Calculated properties

At the DFT-r2SCAN level, Bi2SnIn2Au7 (C2/m) shows a volume per atom of 23.2 Å3/atom. At the DFT-r2SCAN level, Ti (Ibam) shows a titanium 3d density of states at the Fermi energy per eV per titanium atom of 0.90. According to r2SCAN+U, RePaCo2O8 (Cmmm) has an average spin moment per Co atom including induced moments of 3 μB. At the r2SCAN+rVV10 level, PdCsI2Br6 (C2) shows a m* of holes at 4° from the a-axis of 4.1 m₀, a mh* (4° from c*) of 14 m₀ and a mh* along b of 23 m₀.